Relaxed structures from a DFT study of the reaction SiCl3* + H* → SiCl2* + HCl(g) (elimination from an adsorbed fragment; the group's Cl leaves with the other site's H, and its Si atom bonds to that site) at two neighbouring rebonded atoms at a step's foot (Si-SiCl3 and Si-H) on otherwise H-covered Si(001)-2×1 with rebonded SB steps

They can include metastable forms and reference structures, such as a clean host or a free molecule. Learned potentials proposed many of the starting structures, and made any amorphous part.

A slab (Cl3H91Si205), relaxed in r2SCAN+rVV10 with the first 128 atoms held:
299
Lattice="15.3748 0 0 0 30.7495 0 0 0 25" pbc="T T F"
H 1.922 0.789 6
H 5.766 0.789 6
H 9.609 0.789 6
H 13.453 0.789 6
H 1.922 3.055 6
H 5.766 3.055 6
H 9.609 3.055 6
H 13.453 3.055 6
H 1.922 4.633 6
H 5.766 4.633 6
H 9.609 4.633 6
H 13.453 4.633 6
H 1.922 6.899 6
H 5.766 6.899 6
H 9.609 6.899 6
H 13.453 6.899 6
H 1.922 8.476 6
H 5.766 8.476 6
H 9.609 8.476 6
H 13.453 8.476 6
H 1.922 10.742 6
H 5.766 10.742 6
H 9.609 10.742 6
H 13.453 10.742 6
H 1.922 12.32 6
H 5.766 12.32 6
H 9.609 12.32 6
H 13.453 12.32 6
H 1.922 14.586 6
H 5.766 14.586 6
H 9.609 14.586 6
H 13.453 14.586 6
H 1.922 16.164 6
H 5.766 16.164 6
H 9.609 16.164 6
H 13.453 16.164 6
H 1.922 18.43 6
H 5.766 18.43 6
H 9.609 18.43 6
H 13.453 18.43 6
H 1.922 20.007 6
H 5.766 20.007 6
H 9.609 20.007 6
H 13.453 20.007 6
H 1.922 22.273 6
H 5.766 22.273 6
H 9.609 22.273 6
H 13.453 22.273 6
H 1.922 23.851 6
H 5.766 23.851 6
H 9.609 23.851 6
H 13.453 23.851 6
H 1.922 26.117 6
H 5.766 26.117 6
H 9.609 26.117 6
H 13.453 26.117 6
H 1.922 27.695 6
H 5.766 27.695 6
H 9.609 27.695 6
H 13.453 27.695 6
H 1.922 29.961 6
H 5.766 29.961 6
H 9.609 29.961 6
H 13.453 29.961 6
Si 1.922 1.922 6.968
Si 5.766 1.922 6.968
Si 9.609 1.922 6.968
Si 13.453 1.922 6.968
Si 1.922 5.766 6.968
Si 5.766 5.766 6.968
Si 9.609 5.766 6.968
Si 13.453 5.766 6.968
Si 1.922 9.609 6.968
Si 5.766 9.609 6.968
Si 9.609 9.609 6.968
Si 13.453 9.609 6.968
Si 1.922 13.453 6.968
Si 5.766 13.453 6.968
Si 9.609 13.453 6.968
Si 13.453 13.453 6.968
Si 1.922 17.297 6.968
Si 5.766 17.297 6.968
Si 9.609 17.297 6.968
Si 13.453 17.297 6.968
Si 1.922 21.14 6.968
Si 5.766 21.14 6.968
Si 9.609 21.14 6.968
Si 13.453 21.14 6.968
Si 1.922 24.984 6.968
Si 5.766 24.984 6.968
Si 9.609 24.984 6.968
Si 13.453 24.984 6.968
Si 1.922 28.828 6.968
Si 5.766 28.828 6.968
Si 9.609 28.828 6.968
Si 13.453 28.828 6.968
Si 0 1.922 8.327
Si 3.844 1.922 8.327
Si 7.687 1.922 8.327
Si 11.531 1.922 8.327
Si 0 5.766 8.327
Si 3.844 5.766 8.327
Si 7.687 5.766 8.327
Si 11.531 5.766 8.327
Si 0 9.609 8.327
Si 3.844 9.609 8.327
Si 7.687 9.609 8.327
Si 11.531 9.609 8.327
Si 0 13.453 8.327
Si 3.844 13.453 8.327
Si 7.687 13.453 8.327
Si 11.531 13.453 8.327
Si 0 17.297 8.327
Si 3.844 17.297 8.327
Si 7.687 17.297 8.327
Si 11.531 17.297 8.327
Si 0 21.14 8.327
Si 3.844 21.14 8.327
Si 7.687 21.14 8.327
Si 11.531 21.14 8.327
Si 0 24.984 8.327
Si 3.844 24.984 8.327
Si 7.687 24.984 8.327
Si 11.531 24.984 8.327
Si 0 28.828 8.327
Si 3.844 28.828 8.327
Si 7.687 28.828 8.327
Si 11.531 28.828 8.327
Si -0.001 3.844 9.63
Si 3.843 3.844 9.63
Si 7.688 3.844 9.631
Si 11.529 3.844 9.631
Si 3.865 11.525 9.616
Si 7.668 11.525 9.618
Si 11.556 11.527 9.612
Si 15.356 11.528 9.612
Si 3.863 26.91 9.616
Si 7.668 26.91 9.616
Si 11.551 26.911 9.616
Si 15.355 26.911 9.616
Si 3.866 15.381 9.667
Si 7.663 15.38 9.669
Si 11.558 15.381 9.667
Si 15.35 15.38 9.669
Si 3.876 19.218 9.711
Si 7.655 19.218 9.711
Si 11.564 19.218 9.711
Si 15.342 19.218 9.711
Si 3.868 23.056 9.669
Si 7.663 23.056 9.669
Si 11.556 23.056 9.669
Si 15.35 23.056 9.669
Si 3.846 7.718 9.795
Si 7.686 7.718 9.796
Si 11.532 7.718 9.796
Si 15.373 7.717 9.793
Si 3.845 30.718 9.794
Si 7.685 30.719 9.794
Si 11.533 30.719 9.794
Si 15.372 30.719 9.795
Si 1.921 3.843 10.944
Si 5.764 3.842 10.944
Si 9.609 3.846 10.947
Si 13.452 3.844 10.945
Si 1.921 11.499 10.865
Si 9.616 11.502 10.864
Si 1.922 26.94 10.869
Si 9.609 26.94 10.869
Si 5.766 11.575 10.965
Si 13.456 11.582 10.955
Si 1.921 15.381 10.954
Si 9.612 15.386 10.951
Si 1.922 19.218 11.006
Si 9.609 19.219 11.007
Si 1.922 23.056 10.953
Si 9.609 23.056 10.953
Si 5.765 26.856 10.958
Si 13.453 26.857 10.958
Si 5.762 15.432 11.068
Si 13.453 15.428 11.074
Si 5.765 23.009 11.073
Si 13.453 23.009 11.073
Si 1.921 7.755 11.233
Si 5.766 7.769 11.248
Si 9.608 7.753 11.239
Si 13.453 7.775 11.243
Si 5.765 19.218 11.175
Si 13.452 19.218 11.175
Si 1.921 30.679 11.234
Si 5.764 30.657 11.244
Si 9.61 30.679 11.233
Si 13.453 30.659 11.245
Si 1.92 13.393 12.161
Si 9.62 13.398 12.156
Si 1.922 25.043 12.161
Si 9.609 25.043 12.161
Si 5.753 13.475 12.331
Si 13.451 13.471 12.339
Si 1.922 17.269 12.305
Si 9.61 17.27 12.306
Si 1.922 21.168 12.304
Si 9.609 21.168 12.304
Si 5.766 24.966 12.338
Si 13.453 24.966 12.338
Si 1.921 2.01 12.429
Si 5.763 2 12.424
Si 9.61 2.008 12.427
Si 13.452 2.004 12.427
Si 1.921 5.677 12.429
Si 5.765 5.678 12.431
Si 9.605 5.676 12.439
Si 13.45 5.683 12.429
Si 1.919 9.849 12.516
Si 9.626 9.852 12.516
Si 13.456 9.878 12.55
Si 1.922 28.588 12.525
Si 9.609 28.588 12.525
Si 5.752 9.867 12.572
Si 5.765 17.272 12.557
Si 13.452 17.272 12.557
Si 5.765 21.165 12.556
Si 13.453 21.165 12.556
Si 5.765 28.557 12.559
Si 13.453 28.557 12.559
Si 7.745 13.165 13.544
Si 3.844 2.637 13.642
Si 7.684 2.629 13.638
Si 11.531 2.638 13.643
Si 15.372 2.638 13.642
Si 3.843 5.048 13.645
Si 7.682 5.037 13.649
Si 11.531 5.05 13.649
Si 15.372 5.049 13.642
Si 0.061 13.133 13.567
Si 3.777 13.132 13.571
Si 11.471 13.13 13.573
Si 0.062 25.303 13.567
Si 3.781 25.303 13.567
Si 7.75 25.303 13.567
Si 11.469 25.303 13.567
Si 0.024 10.633 13.732
Si 3.805 10.634 13.743
Si 11.522 10.632 13.738
Si 7.715 10.674 13.687
Si 0.024 27.802 13.736
Si 3.82 27.802 13.736
Si 7.711 27.802 13.736
Si 11.507 27.802 13.736
Si 0.115 17.18 13.804
Si 3.728 17.18 13.805
Si 7.803 17.183 13.806
Si 11.415 17.178 13.808
Si 0.115 21.256 13.804
Si 3.728 21.256 13.804
Si 7.803 21.257 13.804
Si 11.415 21.256 13.804
Si 0.71 15.066 14.901
Si 3.13 15.067 14.903
Si 8.399 15.071 14.906
Si 10.819 15.063 14.907
Si 0.711 23.37 14.901
Si 3.132 23.37 14.901
Si 8.399 23.37 14.901
Si 10.82 23.37 14.901
H 3.844 2.109 15.039
H 7.686 2.101 15.034
H 11.531 2.109 15.039
H 15.373 2.111 15.039
H -0.001 5.575 15.04
H 3.842 5.576 15.042
H 11.533 5.576 15.046
Si 0.714 19.218 14.981
Si 3.129 19.219 14.981
Si 8.402 19.221 14.981
Si 10.816 19.218 14.982
H 7.673 5.538 15.053
H 0.041 10.139 15.14
H 3.754 10.136 15.146
H 11.525 10.123 15.137
H 0.039 28.293 15.146
H 3.804 28.293 15.146
H 7.727 28.293 15.146
H 11.491 28.293 15.146
Si 7.985 10.062 15.91
Cl 8.882 8.221 16.073
H 0.224 15.066 16.314
H 3.615 15.063 16.316
H 7.904 15.053 16.315
H 11.303 15.063 16.32
H 0.227 23.369 16.314
H 3.616 23.369 16.314
H 7.914 23.37 16.314
H 11.304 23.37 16.314
H 0.221 19.218 16.391
H 3.622 19.219 16.391
H 7.907 19.219 16.391
H 11.309 19.219 16.392
Cl 9.211 11.434 16.833
Cl 6.236 10.01 16.976

A slab (Cl2H90Si205), relaxed in r2SCAN+rVV10 with the first 128 atoms held:
297
Lattice="15.3748 0 0 0 30.7495 0 0 0 25" pbc="T T F"
H 1.922 0.789 6
H 5.766 0.789 6
H 9.609 0.789 6
H 13.453 0.789 6
H 1.922 3.055 6
H 5.766 3.055 6
H 9.609 3.055 6
H 13.453 3.055 6
H 1.922 4.633 6
H 5.766 4.633 6
H 9.609 4.633 6
H 13.453 4.633 6
H 1.922 6.899 6
H 5.766 6.899 6
H 9.609 6.899 6
H 13.453 6.899 6
H 1.922 8.476 6
H 5.766 8.476 6
H 9.609 8.476 6
H 13.453 8.476 6
H 1.922 10.742 6
H 5.766 10.742 6
H 9.609 10.742 6
H 13.453 10.742 6
H 1.922 12.32 6
H 5.766 12.32 6
H 9.609 12.32 6
H 13.453 12.32 6
H 1.922 14.586 6
H 5.766 14.586 6
H 9.609 14.586 6
H 13.453 14.586 6
H 1.922 16.164 6
H 5.766 16.164 6
H 9.609 16.164 6
H 13.453 16.164 6
H 1.922 18.43 6
H 5.766 18.43 6
H 9.609 18.43 6
H 13.453 18.43 6
H 1.922 20.007 6
H 5.766 20.007 6
H 9.609 20.007 6
H 13.453 20.007 6
H 1.922 22.273 6
H 5.766 22.273 6
H 9.609 22.273 6
H 13.453 22.273 6
H 1.922 23.851 6
H 5.766 23.851 6
H 9.609 23.851 6
H 13.453 23.851 6
H 1.922 26.117 6
H 5.766 26.117 6
H 9.609 26.117 6
H 13.453 26.117 6
H 1.922 27.695 6
H 5.766 27.695 6
H 9.609 27.695 6
H 13.453 27.695 6
H 1.922 29.961 6
H 5.766 29.961 6
H 9.609 29.961 6
H 13.453 29.961 6
Si 1.922 1.922 6.968
Si 5.766 1.922 6.968
Si 9.609 1.922 6.968
Si 13.453 1.922 6.968
Si 1.922 5.766 6.968
Si 5.766 5.766 6.968
Si 9.609 5.766 6.968
Si 13.453 5.766 6.968
Si 1.922 9.609 6.968
Si 5.766 9.609 6.968
Si 9.609 9.609 6.968
Si 13.453 9.609 6.968
Si 1.922 13.453 6.968
Si 5.766 13.453 6.968
Si 9.609 13.453 6.968
Si 13.453 13.453 6.968
Si 1.922 17.297 6.968
Si 5.766 17.297 6.968
Si 9.609 17.297 6.968
Si 13.453 17.297 6.968
Si 1.922 21.14 6.968
Si 5.766 21.14 6.968
Si 9.609 21.14 6.968
Si 13.453 21.14 6.968
Si 1.922 24.984 6.968
Si 5.766 24.984 6.968
Si 9.609 24.984 6.968
Si 13.453 24.984 6.968
Si 1.922 28.828 6.968
Si 5.766 28.828 6.968
Si 9.609 28.828 6.968
Si 13.453 28.828 6.968
Si 0 1.922 8.327
Si 3.844 1.922 8.327
Si 7.687 1.922 8.327
Si 11.531 1.922 8.327
Si 0 5.766 8.327
Si 3.844 5.766 8.327
Si 7.687 5.766 8.327
Si 11.531 5.766 8.327
Si 0 9.609 8.327
Si 3.844 9.609 8.327
Si 7.687 9.609 8.327
Si 11.531 9.609 8.327
Si 0 13.453 8.327
Si 3.844 13.453 8.327
Si 7.687 13.453 8.327
Si 11.531 13.453 8.327
Si 0 17.297 8.327
Si 3.844 17.297 8.327
Si 7.687 17.297 8.327
Si 11.531 17.297 8.327
Si 0 21.14 8.327
Si 3.844 21.14 8.327
Si 7.687 21.14 8.327
Si 11.531 21.14 8.327
Si 0 24.984 8.327
Si 3.844 24.984 8.327
Si 7.687 24.984 8.327
Si 11.531 24.984 8.327
Si 0 28.828 8.327
Si 3.844 28.828 8.327
Si 7.687 28.828 8.327
Si 11.531 28.828 8.327
Si 0 3.843 9.63
Si 3.843 3.843 9.63
Si 7.69 3.844 9.631
Si 11.529 3.844 9.631
Si 3.876 11.518 9.637
Si 7.635 11.534 9.594
Si 11.583 11.534 9.594
Si 15.342 11.518 9.637
Si 3.863 26.91 9.616
Si 7.668 26.911 9.616
Si 11.551 26.911 9.616
Si 15.355 26.91 9.616
Si 3.868 15.379 9.671
Si 7.658 15.383 9.665
Si 11.561 15.383 9.665
Si 15.351 15.379 9.671
Si 3.876 19.218 9.711
Si 7.655 19.219 9.711
Si 11.564 19.219 9.711
Si 15.342 19.218 9.711
Si 3.869 23.056 9.669
Si 7.662 23.057 9.669
Si 11.556 23.057 9.669
Si 15.35 23.056 9.669
Si 3.851 7.723 9.806
Si 7.675 7.71 9.784
Si 11.543 7.71 9.784
Si 15.367 7.723 9.806
Si 3.845 30.718 9.794
Si 7.685 30.719 9.794
Si 11.533 30.719 9.794
Si 15.373 30.718 9.794
Si 9.609 11.582 10.752
Si 1.922 3.843 10.945
Si 5.766 3.84 10.943
Si 13.453 3.84 10.943
Si 1.922 11.492 10.876
Si 9.609 15.417 10.935
Si 1.922 26.939 10.869
Si 9.609 26.942 10.869
Si 9.609 3.852 10.95
Si 5.786 11.549 11.012
Si 13.433 11.549 11.012
Si 1.922 15.375 10.958
Si 1.922 19.216 11.007
Si 9.609 19.229 11.006
Si 1.922 23.055 10.953
Si 9.609 23.061 10.953
Si 5.766 26.856 10.958
Si 13.453 26.856 10.958
Si 5.766 15.42 11.077
Si 13.453 15.42 11.077
Si 5.765 23.008 11.073
Si 13.453 23.008 11.073
Si 9.609 7.734 11.18
Si 1.922 7.757 11.241
Si 5.765 19.217 11.174
Si 13.453 19.217 11.174
Si 1.922 30.678 11.234
Si 5.765 30.658 11.244
Si 9.609 30.68 11.232
Si 13.453 30.657 11.244
Si 5.778 7.776 11.271
Si 13.441 7.775 11.271
Si 9.609 13.428 12.114
Si 1.922 13.387 12.172
Si 1.922 25.042 12.161
Si 9.609 25.046 12.161
Si 9.609 9.884 12.278
Si 1.922 17.267 12.305
Si 9.609 17.285 12.306
Si 1.922 21.167 12.304
Si 9.609 21.175 12.305
Si 5.766 24.966 12.338
Si 13.453 24.966 12.338
Si 1.922 2.008 12.428
Si 5.766 2 12.425
Si 9.609 2.009 12.425
Si 13.453 2 12.425
Si 1.922 5.674 12.432
Si 5.768 5.674 12.431
Si 9.609 5.686 12.443
Si 13.451 5.674 12.431
Si 5.767 13.464 12.353
Si 13.451 13.464 12.353
Si 1.922 9.847 12.535
Si 1.922 28.587 12.525
Si 9.609 28.59 12.525
Si 5.765 17.27 12.556
Si 13.453 17.27 12.556
Si 5.766 21.163 12.556
Si 13.453 21.163 12.556
Si 5.765 28.557 12.559
Si 13.453 28.557 12.559
Si 5.815 9.856 12.664
Si 13.403 9.856 12.663
Si 7.78 13.152 13.541
Si 11.439 13.152 13.541
Si 3.846 2.634 13.642
Si 7.687 2.633 13.639
Si 11.532 2.632 13.639
Si 15.373 2.634 13.642
Si -0.002 5.045 13.645
Si 3.845 5.045 13.645
Si 7.686 5.042 13.649
Si 11.533 5.042 13.649
Si 0.062 13.131 13.583
Si 3.782 13.131 13.583
Si 0.063 25.303 13.567
Si 3.781 25.303 13.567
Si 7.75 25.305 13.567
Si 11.469 25.304 13.567
Si 7.881 10.661 13.725
Si 11.338 10.661 13.725
Si 0.024 27.801 13.736
Si 3.82 27.802 13.736
Si 7.711 27.803 13.736
Si 11.508 27.803 13.736
Si 0.023 10.63 13.771
Si 3.821 10.63 13.771
Si 0.116 17.18 13.805
Si 3.728 17.18 13.805
Si 7.802 17.184 13.804
Si 11.416 17.184 13.804
Si 0.116 21.256 13.804
Si 3.728 21.256 13.804
Si 7.803 21.258 13.804
Si 11.416 21.258 13.804
Si 0.712 15.07 14.908
Si 3.132 15.07 14.908
Si 8.403 15.071 14.897
Si 10.815 15.071 14.897
Si 0.712 23.369 14.9
Si 3.132 23.369 14.9
Si 8.399 23.371 14.901
Si 10.82 23.371 14.901
H -0.001 2.106 15.038
H 3.845 2.106 15.038
H 7.687 2.103 15.035
H 11.531 2.102 15.035
H -0.001 5.571 15.042
H 3.845 5.571 15.042
Si 0.715 19.219 14.981
Si 3.129 19.219 14.981
Si 8.402 19.221 14.981
Si 10.817 19.221 14.981
H 7.674 5.551 15.052
H 11.545 5.55 15.052
H 0.039 28.293 15.146
H 3.804 28.293 15.146
H 7.726 28.294 15.146
H 11.492 28.294 15.145
H 0.085 10.155 15.185
H 3.759 10.155 15.185
Si 9.609 10.082 15.286
Cl 9.608 8.031 15.602
H 0.227 15.074 16.321
H 3.618 15.074 16.32
H 7.901 15.051 16.303
H 11.317 15.051 16.303
H 0.227 23.368 16.313
H 3.617 23.368 16.313
H 7.914 23.372 16.314
H 11.304 23.372 16.314
H 0.221 19.218 16.39
H 3.623 19.218 16.39
H 7.909 19.222 16.391
H 11.31 19.222 16.391
Cl 9.609 11.009 17.135
